Calculated properties

We ran ωB97M-V/C-PCM//B3LYP-D4 on the silicon nitride wet-etch step in which H2O cleaves the Si-N bond of the model cluster SiF3-N(SiH3)2 in aqueous solution (1 further explicit water, in pure water, associative path) (remark: this method missed its lab check; ωB97M-V's Si-N barriers are far below those from measured etch rates) and found that its effective activation Gibbs energy at 25 °C (maximum rise above the lowest preceding minimum, reactants included) is 73.1 kJ/mol and its log10 of the Eyring rate constant per bond (s⁻¹) in pure water at 25 °C is 0.0. We ran r2SCAN+rVV10 on the reaction Cl* + H* → HCl(g) (recombinative desorption) at the two atoms of one dimer (Si-Cl and Si-H) on otherwise H-covered Ge(001)-2×1, with its top layer of Si (2.56 nm² cell) (remark: not checked against measurements) and found that its net reaction energy to the desorbed, separated products is 3.01 eV. When the aqueous equilibrium [Sb(OH)6]⁻ + C2H5NO2 ⇌ [Sb(C2H4NO2)(OH)5]⁻ + H2O (ligand, in any protonation state: glycinate) is calculated with ωB97M-V/SMD//B3LYP-D4 with 12 explicit outer waters plus a DLPNO-CCSD(T) correction found without them (remark: not checked against measurements, and ωB97M-V/SMD's mean absolute error on binding constants is 2.5 log units), the log10(K_eq) at T = 25 °C is -2.7. We ran ωB97M-V//ωB97X-D3(BJ) on gaseous Ga(Me-amd)2 (name: bis(N,N'-dimethylacetamidinato)gallium) (remark: not checked against measurements) and found that its first adiabatic ionization energy is 4.13 eV. When antipolar Pbca-HfO2 with 12.5% of the host cations replaced by gadolinium and 3.12% of the oxygen sites left vacant to compensate (clamped to the polar phase's (001) plane at -2% biaxial strain, in its own lowest orientation, one quasi-random Hf28Gd4O62 cell) is calculated with r2SCAN+rVV10 (remark: not checked against measurements), the short lattice constant of the pseudocubic cell is 4.964 Å, the intermediate axis length of the pseudocubic unit cell is 5.151 Å and the longest edge of the pseudocubic cell is 5.280 Å. When an In atom (bonded to 5 O; 3.96 Å from the defect) at an O vacancy (charge 0; the missing O was bonded to 3 Ga; nearest metals Ga at 1.5 Å, Ga at 1.6 Å, Ga at 2.4 Å, In at 3.4 Å and Ga at 3.4 Å) in In-Ga-O in the amorphous phase (In:Ga at. ratio 1:1) is calculated with r2SCAN meta-GGA (remark: not checked against measurements; a learned potential made the glass; with the core hole its sign may differ), the initial-state contribution to the In 1s binding energy shift from the average over In atoms in the defect-free film is -0.10 eV and the initial-state In 1s core-level binding energy shift relative to the same atom in the defect-free structure is 0.05 eV. We ran ωB97M-V//ωB97X-D3(BJ) on gaseous PdCl2(cod) (name: dichloro(1,5-cyclooctadiene)palladium) and found that its Cl 3p AO contribution to the ionized MO (vertical ionization) is 80 %, its Pd 4d AO contribution to the ionized MO (vertical ionization) is 13 %, its C 2p AO contribution to the ionized MO (vertical ionization) is 5 % and its RMS radius of the vertically ionized orbital is 1.8 Å. When O diffusion in the Σ9 symmetric tilt grain boundary of fcc Cu with (221) boundary plane and [1-10] tilt axis is calculated with RPBE (remark: the same calculation in r2SCAN missed its lab check), the sum of migration energy along [1-10] and any defect formation energy is 0.09 eV, the sum of migration energy along [11-4] and any defect formation energy is 0.81 eV, the activation energy in the easiest direction minus the bulk value is -0.38 eV and the Q_gb − Q_v + E_seg (minimum over directions, E_seg < 0 for segregation) is -1.13 eV. When a silicon vacancy near the interface of HfO2/SiO2 on the (001) surface of Si (4.4 Å into the Si from interface 1, the upper (001) face of Si against SiO2, at a site bonded to 4 Si) is calculated with HSE06 hybrid DFT (remark: one site in one model; a metastable level; a nearby site is lower; a lower state of another sort isn't counted; a broken-symmetry spin state; this method missed its lab check), the ε_vert(+1→0) − E_V(Si) is 0.28 eV, the E_rel (q: +1 → 0, after the vertical transition) is 0.18 eV, the ε_vert(0→+1) − E_V(Si) is -0.04 eV, the E_rel (q: 0 → +1, after the vertical transition) is 0.14 eV and the configuration coordinate displacement ΔQ for the +1/0 transition is 2.0 amu^½ Å. We ran r2SCAN+rVV10 on the band of the Al-N stretch of NH2 bonded to Al and Hf (one mode per cell) at the reacting site before the step N-H* + N-Hf(NH2)3* → (N)2Hf(NH2)2* + NH3 (earlier: HfCl4 binds at N-H and loses Cl as HCl, then NH3 replaces the grafted group's Cl with NH2, releasing HCl (three times)) on AlN(10-10) with NH2 and H coadsorbed one per site on all first-layer Al and N atoms respectively (0.9 nm² cell) (remark: not checked against measurements) and found that its IR intensity per cell with the field normal to the surface is 4.4 km/mol. We ran rev-vdW-DF2 on the band of the bend of OH bonded to Si (mixed with the Si-O stretch of OH bonded to Si; motion of the slab's own bonds; the 2nd highest in wavenumber of 3 such; one mode per cell) at the reacting site after the step Ge-O-H* + HfCl4 → Ge-O-HfCl3* + HCl (earlier: GeCl4 binds at O-H and loses Cl as HCl, then H2O replaces the grafted group's Cl with OH, releasing HCl (three times)) on (101) surface of α-cristobalite SiO2 with 4.9 Q³ silanols/nm² (1.6 nm² cell) (remark: not checked against measurements; the product may have lower forms) and found that its IR intensity per cell with the field normal to the surface is 5.6 km/mol. When the band of the symmetric C-H stretch of CH3 bonded to C (mixed with the symmetric C-H stretch of CH2 bonded to two C; one mode per cell) at the reacting site after the step O-H* + Si(nPr)Cl3 → O-Si(nPr)Cl2* + HCl on hydroxylated m-HfO2(-111) (2.3 terminal OH and 2.3 μ-OH per nm²) (1.3 nm² cell) is calculated with rev-vdW-DF2 (remark: such values missed their lab check in r2SCAN+rVV10; the product may have lower forms), the harmonic vibrational wavenumber ν̃ is 2929 1/cm. We ran r2SCAN meta-GGA on Au on Si's site next to interstitial Li in diamond cubic Si (space group Fd-3m) (net spin 2 μB at charge 0 and 1 μB at charge -1) (remark: the spin is unsure; this method missed its lab check) and found that its (0/-) level relative to the valence band maximum is 0.55 eV and its (0/-) level's depth below the conduction band minimum is 0.22 eV. When a single Ge adatom on Pt(111) is calculated with r2SCAN+rVV10 (remark: this method missed its lab check on barriers; the program warned about an electronic state), the activation energy for adatom hopping along the easiest direction is 0.273 eV. We ran PBEsol on HSE06 geometries on the Be_Zr defect in monoclinic ZrO2 (charge -1, spin 1/2, about C1 symmetry, nucleus: Zr with 7 O at 2.04 to 2.27 Å, 2.27 Å from the atom with the most spin) (remark: this charge is never the stable one; the isotropic part is numerically unsure by about 3 MHz; the isotropic part lacks core polarization) and found that its isotropic ⁹¹Zr HFCC is 5.35 MHz. When the TS1 structure for attack of HF on SiF3-N(CH3)2 (a molecular model of SiCN) leading to Si–N cleavage in water (3 further explicit waters, etchant at 1 mol/L, associative path; at this point: Si-F forms and H transfer) is calculated with ωB97M-V/SMD//B3LYP-D4, the WBI of the Si–N bond to the leaving group is 0.79, the IAO charge on the central Si atom is 2.03 e, the IAO charge q(N) of the leaving atom is -0.72 e and the WBI of the forming Si–F bond is 0.16. When gaseous Ti(NCO)(NMe2)3⁻ (doublet, anion of: tris(dimethylamido)(isocyanato)titanium) is calculated with ωB97X-D3(BJ), the Hirshfeld spin population summed over the atoms of each NMe2 ligand is 0.03. We ran B3LYP-D4/C-PCM on HF2⁻(aq) with NH4⁺(aq) cleaving the Si-Si bond of SiF-Si at a corner of a ten-atom silicon cluster capped with H modelling a (111) surface (3 further explicit waters, etchant at 1 mol/L, its parts already together, associative path) (remark: this method missed its lab check) and found that its ΔG(lower → upper point) at T = 25 °C using the barrier-determining pair from ωB97M-V is 100.7 kJ/mol. We ran RPBE on a single Cu adatom at a densely packed step edge of Pd(100) (remark: the same calculation in r2SCAN+rVV10 missed its lab check on metal adatoms; the slab's magnetism may be an artefact) and found that its E_ads(step foot) relative to the gas-phase atom (negative = exothermic) is -3.040 eV. We ran r2SCAN+rVV10 on co-substituted orthorhombic Hf0.5Zr0.5O2 (space group Pbcn, No. 60) with 3.12% Y occupancy of the cation sites and 1.56% H occupancy of the anion sites (stress-free, one quasi-random Zr16Hf15YO63H cell) and found that its effective coordination number of Y is 6.0, its d_mean(Y), bond length is 2.232 Å, its effective coordination number of Hf is 5.8, its d_mean(Hf), bond length is 2.080 Å, its effective coordination number of Zr is 5.8 and its d_mean(Zr), bond length is 2.094 Å. We ran r2SCAN on HSE06 geometries on Cl on C's site next to P on Si's site in 4H-SiC (space group P63mc) (4H polytype, charge +1, spin 1/2, on the hexagonal site of C and the hexagonal site of Si, about Cs symmetry, nucleus: Si with 3 C at 1.83 Å and 1 Cl at 2.46 Å, with the most spin) (remark: the isotropic part lacks core polarization) and found that its Fermi-contact hyperfine coupling a for silicon-29 is -117 MHz and its axial spin-dipolar term b of the ²⁹Si A-tensor (A∥ = a_iso + 2b) is -42.5 MHz. We ran r2SCAN meta-GGA on an O atom (bonded to 2 In and 1 Zn; 3.41 Å from the defect) at interstitial H (charge -1; as a hydroxyl; nearest metals Zn at 2.5 Å, In at 2.8 Å, In at 3.0 Å, In at 3.1 Å and Zn at 3.2 Å) in amorphous In-Ga-Zn-O (In:Ga:Zn = 2:1:2) (remark: not checked against measurements; a learned potential made the glass; metals trap two of the electrons, and in HSE06 such forms are almost never as stable as charge +1; without the cell's charged background, about 0.2 eV higher per unit of positive charge; with the core hole its sign may differ) and found that its initial-state contribution to the O 1s binding energy shift from the average over O atoms in the defect-free film is -0.17 eV and its initial-state O 1s core-level binding energy shift relative to the same atom in the defect-free structure is -0.15 eV. When an O atom (of a hydroxyl; neighbours Ga at 1.96 Å (which has 4 O), In at 2.17 Å (6 O); H at 0.973 Å; 0.97 Å from the defect) at interstitial H (charge -1; as a hydroxyl; nearest metals Ga at 2.5 Å, In at 2.6 Å, Zn at 2.6 Å, Zn at 3.0 Å and In at 3.1 Å) in amorphous In-Ga-Zn-O (In:Ga:Zn = 3:2:1) is calculated with HSE06 ΔSCF on r2SCAN geometries (remark: a learned potential made the glass; it may ionize in a larger cell; metals trap two of the electrons, and in HSE06 such forms are almost never as stable as charge +1; includes a lasting rearrangement of the glass; without the cell's charged background, about 0.2 eV higher per unit of positive charge), the ΔE_B(O 1s) with respect to the pristine-film O average is 1.83 eV. We ran r2SCAN meta-GGA on an O atom (bonded to 3 In and 1 Zn; 3.46 Å from the defect) at an O vacancy (charge 0; the missing O was bonded to 1 In and 2 Zn; nearest metals In at 1.2 Å, Zn at 1.8 Å, Zn at 1.8 Å, In at 3.4 Å and Zn at 3.5 Å) in In-Zn-O in the amorphous phase (In:Zn at. ratio 1:1) (remark: not checked against measurements; a learned potential made the glass; with the core hole its sign may differ) and found that its initial-state contribution to the O 1s binding energy shift from the average over O atoms in the defect-free film is 0.35 eV and its initial-state O 1s core-level binding energy shift relative to the same atom in the defect-free structure is 0.01 eV. We ran r2SCAN on PBEsol geometries on amorphous Ti60Si15N25 (melt-quenched) (remark: a learned potential made the glass) and found that its density of states at the Fermi level is 0.59 states/(eV atom). When Sb_i migration in WC (space group P-6m2, no. 187) is calculated with r2SCAN meta-GGA, the Bader charge of Sb in the lowest-energy configuration is -0.14 e, the magnetic moment of the antimony atom in the minimum-energy configuration is 0 μ_B, the defect relaxation volume in the ground state is 26.8 Å^3, the d_min(Sb-W) in the lowest-energy configuration is 2.44 Å and the d_min(Sb-C) in the lowest-energy configuration is 2.81 Å. We ran HSE06 on r2SCAN geometries on an O atom (bonded to 1 In and 2 Ga; 2.61 Å from the defect) at an O vacancy holding one H (charge -1; as H on metal; the missing O was bonded to 3 Ga; nearest metals Ga at 1.6 Å, Ga at 1.7 Å, Ga at 2.1 Å, Ga at 3.4 Å and Ga at 3.5 Å) in amorphous In-Ga-Zn oxide (In:Ga:Zn = 1:4:1) (remark: such values missed their lab check; a learned potential made the glass; metals trap two of the electrons, and in HSE06 such forms are almost never as stable as charge +1) and found that its nuclear quadrupole coupling constant C_Q of ¹⁷O is 5.33 MHz. We ran r2SCAN+rVV10 on one carbon atom adsorbed on a 1T-phase PtSe2 monolayer and found that its shortest distance to an Se atom at the transition state of the lowest-barrier hop is 1.93 Å, its transition-state height above the clean surface's topmost atom, for the lowest-barrier hop is 1.06 Å, its Bader charge at the saddle point of the lowest-barrier hop is -0.41 e and its magnitude of the adatom's Hirshfeld magnetic moment (spin only) at the easiest hop's transition state is 0.88 μ_B. We ran r2SCAN meta-GGA on a free-standing 1.57 nm diameter [100] nanowire of TiSi2 (space group Fddd) (with a the shortest axis and c the longest, 66 atoms per repeat, as Ti22Si44) (remark: not checked against measurements; partly reconstructed from the ideal cut) and found that its excess energy with respect to bulk at 0 K is 0.426 eV/atom and its excess energy normalized by the nominal surface area at 0 K is 1.91 J/m2. We ran DD-r2SCAN on interstitial H in 2H-WS2 (space group P63/mmc) (net spin 0 μB at charge +1 and 1 μB at charge 0, in a metastable form at charge +1) and found that its (+/0) level relative to the valence band maximum is 0.91 eV and its (+/0) level's depth below the conduction band minimum is 0.60 eV. We ran HISS + transition-state theory with a kT/h prefactor on a Si₂Ge≡Si• centre near the HfO2/SiO2/Si0.5Ge0.5(001) interface, Si0.5Ge0.5 pseudomorphically strained to Si (0.5 Å into the Si0.5Ge0.5 from interface 1, the upper (001) face of Si0.5Ge0.5 against SiO2, total charge 0, reaction: Si-H → bare Si + H in a nearby bond) (remark: one path at one site in one model; the products have a lower arrangement; the same calculation in HSE06 missed its lab check) and found that its log10(k_reverse [s⁻¹]) at 125 °C, incl. ZPE is 3.9 and its log10(k_reverse [s⁻¹]) at 400 °C, incl. ZPE is 7.8. When an O atom (bonded to 4 In; 3.46 Å from the defect) at an O vacancy holding one H (charge +1; as H on metal; the missing O was bonded to 4 In; nearest metals In at 2.0 Å, In at 2.4 Å, In at 2.5 Å, In at 2.7 Å and Zn at 3.1 Å) in amorphous In-Zn oxide (In:Zn = 5:1) is calculated with r2SCAN meta-GGA (remark: not checked against measurements; a learned potential made the glass; without the cell's charged background, about 0.2 eV higher per unit of positive charge; with the core hole its sign may differ), the initial-state contribution to the O 1s binding energy shift from the average over O atoms in the defect-free film is 0.00 eV and the initial-state O 1s core-level binding energy shift relative to the same atom in the defect-free structure is 0.03 eV.